{"compound": "SrAgGa₂", "space_group": "R3̄m, #166", "method": "r²SCAN", "reflectance at 450 nm [%]": 39, "reflectance at 550 nm [%]": 45, "reflectance at 633 nm [%]": 50, "reflectance at 650 nm [%]": 51}
{"compound": "Zr6ZnSn2", "space_group": "P-62m", "method": "r²SCAN", "reflectance at 450 nm [%]": 41, "reflectance at 550 nm [%]": 48, "reflectance at 633 nm [%]": 55, "reflectance at 650 nm [%]": 55}
{"compound": "Sc₃Pt₂Zn", "space_group": "P3̄m1, #164", "method": "r²SCAN", "reflectance at 450 nm [%]": 26, "reflectance at 550 nm [%]": 43, "reflectance at 633 nm [%]": 55, "reflectance at 650 nm [%]": 57}
{"compound": "YNi₂Ga", "space_group": "Pmma, #51", "method": "r²SCAN", "reflectance at 450 nm [%]": 52, "reflectance at 550 nm [%]": 55, "reflectance at 633 nm [%]": 60, "reflectance at 650 nm [%]": 62}